Computed values

crystal & symmetry & system & theory & computed minimum direct band gap [eV] \\
\hline
Lu4 O14 Pb1 Sn3 & R$\bar{3}$m & - & LAK & 2.857 \\
Ag1 C1 N1 & R3m & +1% (11$\bar{2}$0) biaxial strain, out-of-plane dimension fixed & TPSSh & 4.779 \\